First-principles data

We ran HISS on a Si dangling bond (backed by three Si, a model of the Pb1 centre) with As in place of the Si near the interface of Si4O5N2 on Si(001) (1.1 Å into the Si from interface 2) (remark: one site in one model; one charge is only metastable; the same calculation in HSE06 missed its lab check) and found that its +2/+1 CTL with respect to the VBM of Si is -0.27 eV, its +2/0 CTL with respect to the VBM of Si is -0.46 eV and its +1/0 CTL with respect to the VBM of Si is -0.65 eV. When an N vacancy with added 2 H near the interface of Si3N4 on Si(001) (3.7 Å into the amorphous Si3N4 from interface 1) is calculated with DFT-HSE06 (remark: one site in one model; one charge is only metastable; the defect moves or rebonds away from this site; this method missed its lab check), the 0/-1 CTL with respect to the VBM of Si is -0.12 eV. We ran DFT-r2SCAN on an O vacancy with added H near the interface of SiO2 on Si(001) (model 3) (0.3 Å into the Si from interface 1) (remark: one site in one model; the same calculation in HSE06 missed its lab check) and found that its +1/-1 CTL with respect to the VBM of Si is 0.53 eV. We ran TASK on interstitial H near the interface of ZrO2/SiO2 on Si(001) (0.7 Å into the amorphous SiO2 from interface 2, the first interface of SiO2 with ZrO2, bonded to 1 O at charge +1, bonded to 2 Zr at charge -1) (remark: one site in one model; one charge is only metastable; the H stays a proton, with its electrons on the stack's own atoms; its depth differs with its charge; the same calculation in HSE06 missed its lab check) and found that its 0/-1 CTL with respect to the VBM of Si is -0.90 eV. When an O vacancy near an interface of the HfO$_2$/SiO$_2$/Si(001) stack (depth 0.1 Å into a-HfO$_2$ from the second SiO$_2$–HfO$_2$ interface (interface 3), mixed 2 Hf + 1 Si coordination) is calculated with DFT-r2SCAN (remark: one site in one model; one charge is only metastable; a lower structure may be missing; the same calculation in HSE06 missed its lab check), the +2/0 CTL with respect to the VBM of Si is -0.21 eV. We ran HISS on O_i near the interfaces of the Hf$_{0.5}$Zr$_{0.5}$O$_2$/SiO$_2$/Si(001) stack (0.7 Å into the amorphous SiO2 from interface 2, the first interface of SiO2 with Hf0.5Zr0.5O2, bonded to 1 Hf + 2 Zr at charge 0, bonded to 1 Hf + 2 Si at charge -2) (remark: one site in one model; one charge is only metastable; the defect moves or rebonds away from this site; its depth differs with its charge; the same calculation in HSE06 missed its lab check) and found that its 0/-2 CTL with respect to the VBM of Si is -1.13 eV. When V_Si near the Si$_2$N$_2$O/Si(001) interface (Si side of interface 1, 7.8 Å in, site bound to 4 Si) is calculated with DFT-HSE06 (remark: one site in one model; a nearby site is lower; a lower state of another sort isn't counted; this method missed its lab check), the +1/0 CTL with respect to the VBM of Si is 0.04 eV, the distance of the (+1/0) trap level below E$_C$ of Si is 1.08 eV, the (+1/0) charge transition level above the VBM of amorphous Si$_2$N$_2$O is 1.52 eV, the (+1/0) charge transition level below the CBM of amorphous Si$_2$N$_2$O is 3.49 eV, the 0/-1 CTL with respect to the VBM of Si is 0.77 eV and the distance of the (0/-1) trap level below E$_C$ of Si is 0.36 eV. When a Si vacancy near the interface of HfO2 on Si(001) (3.1 Å into the Si from interface 1, the upper (001) face of Si against HfO2) is calculated with DFT-r2SCAN (remark: one site in one model; one charge is only metastable; the same calculation in HSE06 missed its lab check), the -1/-2 CTL with respect to the VBM of Si is 0.78 eV. We ran DFT-HSE06 on a Si vacancy near the interface of Al2O3 on Si(001) (1.8 Å into the Si from interface 2, the lower (001) face of Si against Al2O3, at a site bonded to 4 Si) (remark: one site in one model; a metastable level; includes a wider rearrangement of the stack; not converged with the cell's size; this method missed its lab check) and found that its +2/+1 CTL with respect to the VBM of Si is 0.45 eV, its distance of the (+2/+1) trap level below E$_C$ of Si is 0.67 eV, its (+2/+1) charge transition level above the VBM of amorphous Al$_2$O$_3$ is 3.88 eV and its (+2/+1) charge transition level below the CBM of amorphous Al$_2$O$_3$ is 1.56 eV.